First-principles data

According to r2SCAN+D4, NbO₅V (space group No. 31) has a frequency of the lowest-lying optical mode of 38 cm^-1, a wavenumber of the highest vibrational mode at the Brillouin zone center with TO–LO splitting of 1062 cm^-1, a total width Δω of the hyperbolic spectral ranges of 745 cm^-1 and a lowest IR-active phonon frequency of 78 cm^-1.
According to r2SCAN+rVV10, KTlTe2 (space group P63/mmc) has a frequency of the lowest-lying optical mode of 29 cm^-1 and a wavenumber of the highest vibrational mode at the Brillouin zone center with TO–LO splitting of 190 cm^-1.
At the r2SCAN+rVV10 level, BaClN₃ (space group No. 11) shows a frequency of the lowest-lying optical mode of 64 cm^-1, a wavenumber of the highest vibrational mode at the Brillouin zone center with TO–LO splitting of 2210 cm^-1 and a total width Δω of the hyperbolic spectral ranges of 171 cm^-1.
According to r2SCAN+rVV10, Be₂C₆N₆Os (space group No. 71) has a frequency of the lowest-lying optical mode of 53 cm^-1, a wavenumber of the highest vibrational mode at the Brillouin zone center with TO–LO splitting of 2270 cm^-1, a total width Δω of the hyperbolic spectral ranges of 428 cm^-1 and a lowest IR-active phonon frequency of 197 cm^-1.
At the r2SCAN+rVV10 level, CsCuCd2Te3 (space group Ama2) shows a frequency of the lowest-lying optical mode of 21 cm^-1, a wavenumber of the highest vibrational mode at the Brillouin zone center with TO–LO splitting of 191 cm^-1 and a frequency of Cs vibrating in phase with its periodic images of 33 cm^-1.
At the r2SCAN+rVV10 level, TlBiTe2 (space group R-3m) shows a frequency of the lowest-lying optical mode of 45 cm^-1, a wavenumber of the highest vibrational mode at the Brillouin zone center with TO–LO splitting of 129 cm^-1 and a frequency of Tl vibrating in phase with its periodic images of 44 cm^-1.
At the PBEsol+U level, BBeCu₅F₁₆Li (space group No. 1) shows a frequency of the lowest-lying optical mode of 76 cm^-1, a wavenumber of the highest vibrational mode at the Brillouin zone center with TO–LO splitting of 1149 cm^-1, a total width Δω of the hyperbolic spectral ranges of 502 cm^-1 and a lowest IR-active phonon frequency of 84 cm^-1.
At the r2SCAN+rVV10 level, I₄MgN₂Zr₂ (space group No. 12) shows a frequency of the lowest-lying optical mode of -16 cm^-1 and a wavenumber of the highest vibrational mode at the Brillouin zone center with TO–LO splitting of 677 cm^-1.
At the r2SCAN+rVV10 level, AlScSe₃ (space group No. 6) shows a frequency of the lowest-lying optical mode of 43 cm^-1, a wavenumber of the highest vibrational mode at the Brillouin zone center with TO–LO splitting of 433 cm^-1, a total width Δω of the hyperbolic spectral ranges of 156 cm^-1 and a lowest IR-active phonon frequency of 184 cm^-1.
According to r2SCAN+rVV10, ClNbO₇W (space group No. 2) has a frequency of the lowest-lying optical mode of 56 cm^-1, a wavenumber of the highest vibrational mode at the Brillouin zone center with TO–LO splitting of 986 cm^-1, a total width Δω of the hyperbolic spectral ranges of 652 cm^-1 and a lowest IR-active phonon frequency of 100 cm^-1.
At the r2SCAN level, AgF₂Tl (space group No. 59) shows a frequency of the lowest-lying optical mode of 42 cm^-1, a lowest IR-active phonon frequency of 52 cm^-1 and a negative-permittivity bandwidth in the 30–330 cm⁻¹ range of 52 cm^-1.
According to r2SCAN+rVV10, potassium hexafluoroarsenate(V) (KAsF₆) (space group No. 148) has a frequency of the lowest-lying optical mode of 82 cm^-1, a wavenumber of the highest vibrational mode at the Brillouin zone center with TO–LO splitting of 738 cm^-1 and a frequency of K vibrating in phase with its periodic images of 125 cm^-1.